Within PBEsol, Ba3Sc2WO9 (P-3m1, #164) is found to have a volume of 13.7 Å³ per atom.

Within BEEF-vdW, MnRh2Ga (Fm-3m, #225) (+0.75% uniaxial strain along [001]) is found to have a volume of 14.1 Å³ per atom.

Within PET-OMat-S (machine-learned potential), Au10CoNi (I4/mmm, #139) (remark: not the ground state) is found to have a volume of 16.8 Å³ per atom.

RbCdAsBr3Cl3 (P1, #1) was studied in PET-OMAD-S (machine-learned potential), where its volume equals 33.0 Å³ per atom.